PET-MAD-S 1.6 (machine-learned potential) run on RuLa2Si in R3m (remark: without LO-TO splitting) finished: ω_max(Γ) = 325 cm-1
DFT-LDA run on ordered In0.5Ga0.5P0.5Sb0.5 in P3m1, (11-20) surface plane, 6.3 Å film finished: surface energy σ = 0.43 J/m²